First-principles data

barium ruthenium oxide (BaRuO4) (space group I41/a, No. 88) by DFT-PBEsol (remark: not the ground state) -> maximum site-projected spin moment 1.061 Bohr magnetons